DFT results

When the (Ga_Si + P_Si) complex in quartz (silicon dioxide) in P3_221 (q = 0) is calculated with r2SCAN, the O Bader charge (one atom, 0.6 Å from the defect center) is -1.48 e, the Bader charge of one O atom 2.3 Å from the defect center (lower value of the 2 types at that distance) is -1.60 e, the partial charge q from Bader analysis of one O atom 2.3 Å away from the defect center, the higher in signed value of 2 types there is -1.49 e, the O Bader charge (one atom, 2.6 Å from the defect center) is -1.59 e, the O Bader charge (one atom, 2.7 Å from the defect center) is -1.48 e and the O Bader charge (one atom, 2.8 Å from the defect center) is -1.60 e.